Computed values

## BaIrAs2 [Cmcm]
GGA-PBEsol results
bulk modulus: 87 GPa

## BeSn2Si2O7 [P-421m]
r²SCAN results
shear modulus: 49 GPa
Young's modulus: 123 GPa